Calculated properties

At the scalar-relativistic LDA level, an isolated system of one neutral chlorine atom and one neutral copper atom (lowest potential curve found, separated-atom asymptote set to zero) (remark: not checked against measurements) shows an interaction energy (0.5 Å apart) of 941.3 eV, an interaction energy (0.6 Å apart) of 516.6 eV, an interaction energy (0.7 Å apart) of 281.0 eV, an interaction energy (0.8 Å apart) of 159.4 eV, an interaction energy (0.9 Å apart) of 94.44 eV and an interaction energy (1 Å apart) of 57.52 eV.

According to rev-vdW-DF2, an ordered monolayer of the carboxylic acid C5H10O2 (R-COOH → RCOO* + ½ H2, R = butyl) on adsorbate-free TiN(100) (Γ = 3.2 molecules nm⁻², 2/cell) (remark: not checked against measurements) has a reaction energy per molecule (from the uncoated surface and the gas, negative if favourable) of -2.55 eV, a reaction energy per area (from the uncoated surface and the gas, negative if favourable) of -8.2 eV/nm² and a work function of the uncoated surface of 3.19 eV.

At the RPBE//rev-vdW-DF2 level, CN* on Al/Co-terminated CoAl(110) (slab area 0.91 × 10⁻¹⁴ cm² per cell) (remark: not checked against measurements) shows a mean formation energy per adsorbate (1.1 per nm², against CH4(g), NH3(g) and H2(g)) of 2.22 eV, a mean formation energy per adsorbate (2.2 per nm², against CH4(g), NH3(g) and H2(g)) of 2.21 eV, a mean formation energy per adsorbate (3.3 per nm², against CH4(g), NH3(g) and H2(g)) of 2.22 eV, a mean formation energy per adsorbate (4.4 per nm², against CH4(g), NH3(g) and H2(g)) of 2.20 eV, a mean formation energy per adsorbate (5.5 per nm², against CH4(g), NH3(g) and H2(g)) of 2.43 eV and a mean formation energy per adsorbate (6.6 per nm², against CH4(g), NH3(g) and H2(g)) of 2.58 eV.

At the HSE06+rVV10 on r2SCAN+rVV10 geometries level, Y/1T-PtSe$_2$ monolayer with one upper-face Se monovacancy (one Y atom, no substrate) (remark: the same calculation in r2SCAN+rVV10 missed its lab check) shows an energy relative to the free atom (at the transition state for passing through) of -5.22 eV and an energy relative to an adatom on the pristine sheet (at the transition state for passing through) of -0.47 eV.

According to CCSD(T)-corrected RPA+rSE//r2SCAN+rVV10, NH$_3$ adsorbate on a bare β-Si$_3$N$_4$(0001) slab (not dissociated, surface concentration 0.67E14 cm-2) (remark: not checked against measurements; the surface is metastable, as it has a lower form) has an adsorption energy (negative if bound) of -2.89 eV.

According to optB88-vdW//rev-vdW-DF2, decomposition of adsorbed CCCCC to adsorbed CCCC and adsorbed atomic carbon on the Mo(110) surface (remark: not checked against measurements) has a reaction energy (each species adsorbed separately) of -0.70 eV.

At the B2GP-PLYP-D3(BJ)//ωB97X-D3(BJ) level, electron-impact dissociative attachment of GeH$_2$(NH$_2$)$_2$ gas forming GeH(NH$_2$)$_2$ and H⁻ (remark: not checked against measurements) shows a thermochemical threshold energy at 0 K of 2.88 eV.

According to r2SCAN + dilute-defect thermodynamics, a hafnium self-interstitial in hafnium monosilicide (HfSi) in No. 62 (displacing one Si atom from its lattice site) (remark: not checked against measurements) has an effective formation energy at low temperature (stoichiometric crystal) of 8.15 eV.

At the r2SCAN-D4/SMD//B3LYP-D4 level, the aqueous oxidation of the Ge-Si bond of Ge(SiH3)2F-SiH3 (a cluster model of SiGe) by H2O2 (3 further explicit waters, etchant at 1 mol/L, multistep oxidation) (remark: this method missed its lab check; ωB97M-V's barriers for Ge and SiGe are far above those from measured etch rates) shows a Gibbs energy barrier at 25 °C (largest rise from the reactants or any minimum reached first) of 74.0 kJ/mol and a log10 of the Eyring rate per bond in s⁻¹ (25 °C, 1 mol/L of etchant) of -0.2.

According to optB88-vdW//rev-vdW-DF2, the (100) face of pentamolybdenum trisilicide (Mo$_5$Si$_3$) in No. 140 (outer planes as cut: Mo2/Si2/Mo2/Mo2Si2 at depths of 0.0/0.6/1.4/2.2 Å, axes: 9.7 × 9.7 × 4.9 Å) (remark: not checked against measurements) has a surface energy of 2.85 J/m².

At the transition-state theory on HSE06-D3(BJ)//r2SCAN+rVV10 with a CCSD(T) cluster correction level, the etch step (*Si)2GeCl2 + HCl(g) → (*Si)GeCl3 + *SiH (HCl breaking the Ge-Si back bond; once the site has reacted with 1 Cl2; Ge in place of the reacting Si atom) on silicon (100)-(2×1) with a single chlorine on each dimer atom (periodic surface cell, 1.18 nm² in area) (remark: r2SCAN+rVV10 missed its lab check on barriers; a lower path may exist; includes the strain of a crowded layer) shows a log10 of the rate of crossing the barrier in s⁻¹ (from the gas at 1 Torr, per free site, 25 °C) of -27.3, a log10 of the rate of crossing the barrier in s⁻¹ (from the gas at 1 Torr, per free site, 250 °C) of -14.6, a log10 of the rate of crossing the barrier in s⁻¹ (from the gas at 1 Torr, per free site, 600 °C) of -7.6, a log10 of the rate constant of crossing the barrier in s⁻¹ (from the adsorbed state, 25 °C) of -21.9 and a log10 of the rate constant of crossing the barrier in s⁻¹ (from the adsorbed state, 250 °C) of -7.8.

According to r2SCAN+rVV10, Si(OEt)4 adsorbed on chlorinated monoclinic HfO2(-111), with 2.3 terminal Cl and 6.9 bridging Cl per nm² (not dissociated, surface concentration 0.76E14 cm-2) has a deformation energy of the surface of 0.01 eV, a deformation energy of the adsorbate of 0.02 eV, an interaction energy of the deformed adsorbate and surface of -0.74 eV and a nonlocal dispersion term of the adsorption energy of -0.55 eV.